Calculated properties

Crystal; Symmetry; Case; Method; Remark; Result; observed
V2Mn3Al; Cmmm; +1.6% [100] uniaxial strain, lateral dimensions fixed; PBEsol+DMFT; -; "largest lasting moment of a d shell in the paramagnet 1.124 μB; largest instantaneous moment of a d shell 2.322 μB; mass enhancement of the quasiparticles 2.243"; -
Zn3SeTe2; I-4m2; -; GGA-PBEsol; -; formation energy -0.47 eV/atom; -
tetragonal SrHfO3; -; +1.5% biaxial (110) strain at constant perpendicular cell length; LC-ωPBE; -; computed band gap 11.09 eV; unstrained SrHfO3 (cubic perovskite, Pm-3m): band gap 6.1 eV
YCu2GeAs; I4mm; -; r²SCAN; without LO-TO splitting; highest zone-center phonon 242 cm-1; -
WMoCo2; Cmmm; -; LAK; doubtful; mean Fermi velocity 5.031 10⁵ m/s; -
Ir6PbGe5; R32; -; SevenNet-0 (machine-learned potential); -; formation energy -0.25 eV/atom; -
Sr2Ca4TeSe5; C2; -; r²SCAN; -; static dielectric constant 11.6; -
Sn3Pb2Si3; P3m1; +1% biaxial strain in the (10-10) plane, other dimensions held; r²SCAN; "doubtful: differences from other cells or methods may come from unequal k-meshes, smearings or other settings; without LO-TO splitting"; highest zone-center phonon 314 cm-1; -
Hf2TiN2; R-3m; -; PET-OMAD-S (machine-learned potential); -; "shear modulus (Hill average) 119.4 GPa; Young's modulus (Hill average) 297.9 GPa; elastic constant C11 363.6 GPa; elastic constant C12 97.80 GPa; elastic constant C13 121.4 GPa; elastic constant C33 362.0 GPa"; -
YScSn; P4/nmm; -; r²SCAN; -; "resistivity from phonons at 300 K (in the basal plane) 54.30 μΩ cm; resistivity from phonons at 300 K (along c) 66.10 μΩ cm; electron-phonon coupling constant λ 0.223; electrons' mean free path at 300 K 5.518 nm"; -
RhAl2In; I-4m2; -; HISS; -; computed band gap 0.00 eV; -
zinc-blende InP; -; -; RPA@r2SCAN; -; formation energy -0.31 eV/atom; formation enthalpy -88.7 kJ/mol (298 K)
MgYScHfO6; R3; -2.4% isotropic strain within the (0001) plane; GGA-PBEsol; -; "lowest optical phonon at the zone centre (negative if imaginary) 146.9 cm⁻¹; mean electronic relative permittivity 4.331; long-wavelength refractive index (mean over directions) 2.081; birefringence (extraordinary less ordinary index) -0.023"; -
Zr3S3SeTe2; Cm; -; r²SCAN; doubtful: it includes the strain energy of another functional's geometry; formation energy -1.36 eV/atom; -
RbICl2; P63/mmc; -; PBEsol+D3(BJ); -; computed band gap 2.10 eV; -
Sn7S2SeTe4; R3m; -; r²SCAN; without LO-TO splitting; highest zone-center phonon 206 cm-1; -